PET-OMAD-S (machine-learned potential) run on defect chalcopyrite CdGa2Se4 in I-4 finished: elastic tensor component C44 = 28.68 GPa, ν (Hill average) = 0.264, polycrystalline longitudinal sound velocity = 3.412 km s⁻¹, transverse wave speed cT in a polycrystalline solid = 1.932 km s⁻¹, Debye characteristic temperature from elastic data = 217.9 K
PET-MAD-S 1.6 (machine-learned potential) run on InAuCuSn in P3m1 finished: elastic tensor component C44 = 33.06 GPa, ν (Hill average) = 0.394